First-principles data

With DFT-r2SCAN, we obtain for Ba2BiI(11-20) surface (R-3m) (12.6-Å-thick slab) a surface formation energy of 0.5 J m-2. Calculations on ZrS(100) surface (P4/nmm) (12.5-Å-thick slab) with MS1 (remark: doubtful: it includes the strain energy of another functional's geometry) yield a surface formation energy of 1.1 J m-2. With EAM (force field), we obtain for NiAgCu2(100) surface (I4/mmm) (5.6-Å-thick slab) a surface formation energy of 1.3 J m-2. With DFT-HSE06, we obtain for the (010) surface of Sc6GeSe2S3 (C2/m) (5.6 Å film) (remark: doubtful: it includes the strain energy of another functional's geometry) a surface formation energy of 0.9 J m-2. Calculations on the (100) surface of SrIr2In2 (I4/mmm) (9.0 Å film) with DFT-r2SCAN yield a surface formation energy of 1.1 J m-2. Calculations on CoGa2(010) surface (Fddd) (4.3-Å-thick slab) with MACE-MPA-0 (machine-learned potential) yield a surface formation energy of 1.3 J m-2. With PET-MAD-S 1.6 (machine-learned potential), we obtain for MgZrPd2(110) surface (Fm-3m) (9.2-Å-thick slab) a surface formation energy of 1.4 J m-2. With DFT-HSE06, we obtain for La2GaTe(11-20) surface (R-3m) (6.5-Å-thick slab) (remark: doubtful: it includes the strain energy of another functional's geometry) a surface formation energy of 0.8 J m-2. With optB86b-vdW, we obtain for the (0001) surface of Ru (R-3m) (17.1 Å film) a surface formation energy of 2.9 J m-2. Calculations on RbSnCl3(100) surface (P21/m) (11.0-Å-thick slab) with r2SCAN+D3(BJ)-ATM yield a surface formation energy of 0.2 J m-2. Calculations on Ru5GeSi4(110) surface (P4/mmm) (6.2-Å-thick slab) with DFT-PBEsol yield a surface formation energy of 1.9 J m-2. With DFT-r2SCAN, we obtain for La3Pd3Ge(010) surface (Imm2) (4.3-Å-thick slab) a surface formation energy of 1.0 J m-2. Calculations on MgTi2Nb(110) surface (P4/mmm) (9.3-Å-thick slab) with optB88-vdW (remark: doubtful: it includes the strain energy of another functional's geometry) yield a surface formation energy of 1.8 J m-2. With DFT-HSE06, we obtain for ScTiO(110) surface (P4/nmm) (8.9-Å-thick slab) (remark: doubtful: it includes the strain energy of another functional's geometry) a surface formation energy of 1.4 J m-2. Calculations on CaRhZn(010) surface (Pnma) (6.6-Å-thick slab) with DFT (LDA) (remark: doubtful: it includes the strain energy of another functional's geometry) yield a surface formation energy of 1.5 J m-2. Calculations on Zr6Ga2Al(10-10) surface (P-62m) (19.5-Å-thick slab) with r2SCAN+SOC (remark: doubtful: it includes the strain energy of another functional's geometry) yield a surface formation energy of 1.9 J m-2. Calculations on BaSrCdPBi(100) surface (Cmc21) (6.9-Å-thick slab) with DFT-PBEsol yield a surface formation energy of 0.7 J m-2. With HSE03, we obtain for TaMo2C(11-20) surface (P63/mmc) (7.5-Å-thick slab) (remark: doubtful: it includes the strain energy of another functional's geometry) a surface formation energy of 3.0 J m-2. With DFT-PBEsol, we obtain for the (101) surface of MgGa2Te4 (I-42m) (21.4 Å film) a surface formation energy of 0.3 J m-2. With r2SCAN+D3(BJ), we obtain for Sc2InS(11-20) surface (R-3m) (7.1-Å-thick slab) a surface formation energy of 1.4 J m-2. Calculations on the (10-10) surface of Ta2PtAl3 (P63/mmc) (13.4 Å film) with EAM (force field) yield a surface formation energy of 1.4 J m-2. With DFT-r2SCAN, we obtain for SrPtH4(001) surface (Immm) (7.0-Å-thick slab) a surface formation energy of 0.3 J m-2. With PET-OMat-S (machine-learned potential), we obtain for the (110) surface of HfTiNbSn (P4mm) (7.4 Å film) a surface formation energy of 1.5 J m-2. With vdW-DF2, we obtain for PbSnSSe(010) surface (Cm) (12.6-Å-thick slab) (remark: doubtful: it includes the strain energy of another functional's geometry) a surface formation energy of 0.3 J m-2.